Computed values

## MgMnRhPt, (110) film, about 9 Å thick
PBEsol+DMFT results
max. long-lived d moment (PM state): 4.017 Bohr magnetons
instantaneous d-shell moment (maximum over sites): 4.106 Bohr magnetons

## tetragonal Fe₄Pt₅Ni₄ (#87), (101) slab, 3.4 Å film
PBEsol+DMFT results
max. long-lived d moment (PM state): 2.956 Bohr magnetons
instantaneous d-shell moment (maximum over sites): 3.073 Bohr magnetons

## orthorhombic Ti₃RePd₁₀Cu₂ (#47)
PBEsol+DMFT results
max. long-lived d moment (PM state): 0.550 Bohr magnetons
instantaneous d-shell moment (maximum over sites): 1.660 Bohr magnetons
quasiparticle mass enhancement 1/Z: 1.241

## tetragonal BaYMn₄P₄ (#123)
PBEsol+DMFT results
max. long-lived d moment (PM state): 1.931 Bohr magnetons
instantaneous d-shell moment (maximum over sites): 2.596 Bohr magnetons

## tetragonal Fe₃Co (#129), (100) slab, 4.2 Å film
PBEsol+DMFT results
max. long-lived d moment (PM state): 2.751 Bohr magnetons
instantaneous d-shell moment (maximum over sites): 2.890 Bohr magnetons

## trigonal Zr₄TiCrN₆ (#156), substitutional carbon impurity at the nitrogen site (C_N) (site 3 of 6), 1 in 24
PBEsol+DMFT results
max. long-lived d moment (PM state): 1.975 Bohr magnetons
instantaneous d-shell moment (maximum over sites): 2.478 Bohr magnetons

## Ag2Cr2TiSe6 (P-31m), (10-10) surface, 10.8 Å film
PBEsol+DMFT results
max. long-lived d moment (PM state): 3.158 Bohr magnetons
instantaneous d-shell moment (maximum over sites): 3.395 Bohr magnetons

## MgH6Cu3O6Cl2 (P-3m1), neutral Cl interstitial, 36-atom cell
PBEsol+DMFT results
max. long-lived d moment (PM state): 0.789 Bohr magnetons
instantaneous d-shell moment (maximum over sites): 0.938 Bohr magnetons

## ThCr2Si2-type HoFe2Si2 (I4/mmm), (100) surface, 3.9 Å film
PBEsol+DMFT results
max. long-lived d moment (PM state): 1.106 Bohr magnetons
instantaneous d-shell moment (maximum over sites): 1.990 Bohr magnetons
quasiparticle mass enhancement 1/Z: 2.554

## tetragonal Ni₂B (#140), substitutional scandium impurity at the nickel site (Sc_Ni), 1 in 16
PBEsol+DMFT results
max. long-lived d moment (PM state): 0.080 Bohr magnetons
instantaneous d-shell moment (maximum over sites): 1.044 Bohr magnetons

## tetragonal Ba₂Cu₃BiO₆ (#123), (101) slab, 3.7 Å film
PBEsol+DMFT results
remark: doubtful: the run may have ended in a false, metastable or unconverged electronic or spin state
max. long-lived d moment (PM state): 0.005 Bohr magnetons
instantaneous d-shell moment (maximum over sites): 0.211 Bohr magnetons
quasiparticle mass enhancement 1/Z: 1.000

## rhombohedral V₃CoGaSe₈ (#160)
PBEsol+DMFT results
max. long-lived d moment (PM state): 0.789 Bohr magnetons
instantaneous d-shell moment (maximum over sites): 1.938 Bohr magnetons

## orthorhombic CuCrO₄ (#63)
PBEsol+DMFT results
max. long-lived d moment (PM state): 0.874 Bohr magnetons
instantaneous d-shell moment (maximum over sites): 1.669 Bohr magnetons

## hexagonal TaMo₂CN₂ (#187), neutral tantalum monovacancy (V_Ta), 24-atom cell
PBEsol+DMFT results
max. long-lived d moment (PM state): 0.075 Bohr magnetons
instantaneous d-shell moment (maximum over sites): 1.704 Bohr magnetons

## Hf2Pt2Se3Te5 (P1), Fe substituting for Pt (site 2 of 2), 1 in 4
PBEsol+DMFT results
max. long-lived d moment (PM state): 1.496 Bohr magnetons
instantaneous d-shell moment (maximum over sites): 2.078 Bohr magnetons

## TiTaO4 (P21/c), neutral Ti vacancy, 36-atom cell
PBEsol+DMFT results
remark: doubtful: differences from other cells or methods may come from unequal k-meshes, smearings or other settings
max. long-lived d moment (PM state): 0.892 Bohr magnetons
instantaneous d-shell moment (maximum over sites): 1.379 Bohr magnetons

## cubic Fe₆NiGaN₂ (#225), neutral nickel antisite on the gallium site (Ni_Ga), 40-atom cell
PBEsol+DMFT results
max. long-lived d moment (PM state): 1.588 Bohr magnetons
instantaneous d-shell moment (maximum over sites): 2.274 Bohr magnetons

## WTiO4, (110) film, about 7 Å thick ({100} on the underlying tetragonal axes), with Te for the outermost O
PBEsol+DMFT results
max. long-lived d moment (PM state): 0.091 Bohr magnetons
instantaneous d-shell moment (maximum over sites): 1.372 Bohr magnetons

## rhombohedral MgLa₂VO₆ (#148), (112̄0) slab, 5.5 Å film
PBEsol+DMFT results
max. long-lived d moment (PM state): 0.996 Bohr magnetons
instantaneous d-shell moment (maximum over sites): 1.572 Bohr magnetons

## trigonal Sr₃HfFe₂O₉ (#164)
PBEsol+DMFT results
max. long-lived d moment (PM state): 3.805 Bohr magnetons
instantaneous d-shell moment (maximum over sites): 3.960 Bohr magnetons

## Ti2Cr2C3N (R-3m)
PBEsol+DMFT results
max. long-lived d moment (PM state): 0.426 Bohr magnetons
instantaneous d-shell moment (maximum over sites): 1.962 Bohr magnetons

## SrCaNiZn (R3m), neutral Zn-on-Ni antisite, 28-atom cell
PBEsol+DMFT results
max. long-lived d moment (PM state): 0.036 Bohr magnetons
instantaneous d-shell moment (maximum over sites): 0.837 Bohr magnetons

## orthorhombic LaCo₂SiN (#63)
PBEsol+DMFT results
max. long-lived d moment (PM state): 0.408 Bohr magnetons
instantaneous d-shell moment (maximum over sites): 1.516 Bohr magnetons
quasiparticle mass enhancement 1/Z: 1.620

## tetragonal MnCoGa (#107), (110) slab, 4.2 Å film
PBEsol+DMFT results
max. long-lived d moment (PM state): 3.424 Bohr magnetons
instantaneous d-shell moment (maximum over sites): 3.608 Bohr magnetons

## Zr5FeSb3 (P63/mcm), Pb substituting for Sb, 1 in 12
PBEsol+DMFT results
remark: doubtful: the cell may not be fully relaxed
max. long-lived d moment (PM state): 0.998 Bohr magnetons

## monoclinic Ir₂CoGe₄ (#12)
PBEsol+DMFT results
max. long-lived d moment (PM state): 0.082 Bohr magnetons
instantaneous d-shell moment (maximum over sites): 1.346 Bohr magnetons
quasiparticle mass enhancement 1/Z: 1.078

## cubic Co₃AuN (#221)
PBEsol+DMFT results
max. long-lived d moment (PM state): 0.907 Bohr magnetons
instantaneous d-shell moment (maximum over sites): 1.620 Bohr magnetons

## rhombohedral MnPdS₂ (#166)
PBEsol+DMFT results
max. long-lived d moment (PM state): 3.074 Bohr magnetons
instantaneous d-shell moment (maximum over sites): 3.344 Bohr magnetons

## orthorhombic Mn₂ZrCSi (#63)
PBEsol+DMFT results
max. long-lived d moment (PM state): 0.737 Bohr magnetons
instantaneous d-shell moment (maximum over sites): 2.016 Bohr magnetons

## hexagonal ZrNiCuAl (#187), substitutional hafnium impurity at the zirconium site (Hf_Zr) (8-fold site), 1 in 8
PBEsol+DMFT results
max. long-lived d moment (PM state): 0.067 Bohr magnetons
instantaneous d-shell moment (maximum over sites): 1.010 Bohr magnetons

## orthorhombic Ta₅Cr (#65), neutral tantalum monovacancy (V_Ta) (site 1 of 3), 24-atom cell
PBEsol+DMFT results
max. long-lived d moment (PM state): 0.732 Bohr magnetons
instantaneous d-shell moment (maximum over sites): 2.140 Bohr magnetons

## cubic CrRh₃ (#221), substitutional gallium impurity at the rhodium site (Ga_Rh), 1 in 24
PBEsol+DMFT results
max. long-lived d moment (PM state): 1.842 Bohr magnetons
instantaneous d-shell moment (maximum over sites): 2.713 Bohr magnetons